MACE-MPA-0 (machine-learned potential) predicts that MgSnTe2 (P4/mmm) has a VRH shear modulus G of 20.65 GPa, a Hill-averaged Young's modulus of 52.30 GPa, a C11 of 63.48 GPa, a C12 of 30.81 GPa, a C13 of 18.28 GPa and a C33 of 74.29 GPa.